Simulation summary

r²SCAN run on NdAlGe₂O₇ (P2₁/c), evaluated at temperature T = 300 K finished: cubic forces at classical thermal displacements percent of harmonic = 14, four phonon percent of heat carrying phonons scattering = 5, tunnelling percent of conductivity = 8